{"compound": "methylated a-SiO2 slab modeling SiOCH, bearing 2.8 Si-CH3 groups and 1.4 OH groups per nm²", "system": "reaction Ru(tmm)(CO)3 → Ru(tmm)(CO)2* + CO (Ru(tmm)(CO)3 = tricarbonyl(trimethylenemethane)ruthenium) at a full inhibitor layer of benzoic acid (bound by PhCOOH + OH* → C7H5O2* + H2O; 0.7 per nm²), A = 1.45 nm², P = 10 Pa", "method": "transition-state theory on ωB97M-V//r²SCAN+rVV10", "remark": "not checked against measurements; one patch of a glass that a learned potential made; the slab may have a lower form; with estimated vibrations", "Arrhenius activation energy of the reaction from the adsorbed state at 250 °C [eV]": 1.53, "log10 k_fwd (k_fwd in s⁻¹, adsorbed reactant) at 250 °C": -1.6, "log10 of the backward rate constant (s⁻¹) at 250 °C": 7.8, "Arrhenius-form activation energy for release of the gaseous product from the surface at 250 °C [eV]": 0.31, "lg(k_des/s⁻¹) for gaseous product desorption, T = 250 °C": 11.0, "lg of the reactive collision probability at the surface at 250 °C": -14.0}